* *Hf(NH)F₃ + *H → *Hf(NH)F₂ + *HF on the mixed Hf/N-terminated HfN(100) surface: optB88-vdW//rev-vdW-DF2 (remark: the same calculation in rev-vdW-DF2 missed its lab check; freeing the products takes more than this barrier; a much lower path may exist; no saddle, and the path may rise further; a reactant or product has no intact minimum) energy of the proposed path's top above the separately adsorbed reactants 3.21 eV
* monoclinic (P21/c) Hf₀.₅Zr₀.₅O₂ where Al occupies 6.25% of the cation sites and F occupies 3.12% of the anion sites, cell and ions relaxed to zero stress, single Hf₁₅Zr₁₅Al₂O₆₂F₂ SQS cell: DFT (PBEsol) (remark: not checked against measurements) energy relative to the polar Pca21 phase -54.7 meV per formula unit
* O-vacancy defect near the interface between Al₂O₃ and Al₀.₂₅Ga₀.₇₅N(0001), 0.8 Å inside the amorphous Al₂O₃ from interface 1, where it meets the Ga face (0001) of Al₀.₂₅Ga₀.₇₅N, site with bonds to 2 Al and 1 Ga: TASK (remark: one site in one model; a lower structure may be missing; the same calculation in HSE06 missed its lab check) effective correlation energy U (charge +1) -0.08 eV
* non-crystalline In–Ga–Zn oxide with [In]:[Ga]:[Zn] = 3:2:1, O atom (bonded to 2 In, 1 Ga and 1 Zn; 3.39 Å from the defect) at interstitial H (charge +1; as a hydroxyl; nearest metals Ga at 2.4 Å, In at 2.6 Å, Ga at 2.7 Å, Ga at 3.1 Å and Ga at 3.2 Å): r2SCAN meta-GGA (remark: not checked against measurements; a learned potential made the glass; includes a lasting rearrangement of the glass; without the cell's charged background, about 0.2 eV higher per unit of positive charge; with the core hole its sign may differ) initial-state O 1s binding-energy shift (relative to its element's mean in the defect-free film) -0.21 eV, initial-state O 1s binding-energy shift (relative to the same atom without the defect) 0.09 eV
* ZrF₄(100) in the β phase, reaction Zr(CH3COO)2* + 2 F* → Zr vacancy + ZrF2(CH3COO)2(g) at a top Zr atom (originally bonded to 6 F), A = 1.54 nm² per surface cell: HSE06-D3(BJ)//r²SCAN+rVV10 (remark: not checked against measurements) desorption energy of the etch product 4.39 eV
* amorphous In-Zn oxide (In:Zn = 1:1), O atom (bonded to 2 In and 2 Zn; 2.92 Å from the defect) at an O vacancy (charge 0; the missing O was bonded to 3 In and 1 Zn; nearest metals Zn at 1.6 Å, In at 2.0 Å, In at 2.0 Å, In at 2.9 Å and In at 3.1 Å): LAK on r²SCAN geometries (remark: such values missed their lab check; a learned potential made the glass) quadrupole coupling C_Q of ¹⁷O 5.10 MHz
* monoclinic HfO₂ (P2₁/c, monoclinic), F–Lu defect pair (F_O–Lu_Hf), charge -1, spin 1/2, on the O site with 3 Hf at a mean 2.08 Å, about C1 symmetry, nucleus: Hf with 7 O at 2.04 to 2.24 Å, 3.53 Å from the atom with the most spin: HSE06 hybrid DFT net spin on the atom (in its Voronoi cell) 0.010 electrons, net d spin on the atom (in its PAW sphere) 0.010 electrons
* otherwise clean GaN(101̄0) surface, reaction GaCl2* → GaCl* + Cl* (decomposition of an adsorbed fragment; the group's Cl moves to a surface N atom that is two bonds from its site, and its Ga atom bonds to a surface Ga atom that is three or more bonds from its site) at two bonded surface atoms (Ga-H and N-GaCl2), lateral cell area of 1.32 nm²: transition-state theory on r²SCAN+rVV10 (remark: this method missed its lab check on barriers; a higher saddle may lie on the way; a spin crossing wasn't calculated; the surface rearranged as it relaxed) log10 of the rate constant of crossing the barrier in s⁻¹ (700 °C) -1.1, log10 of the rate constant of crossing the barrier in s⁻¹ (900 °C) 1.4, log10 of the rate constant of crossing the barrier in s⁻¹ (1100 °C) 3.1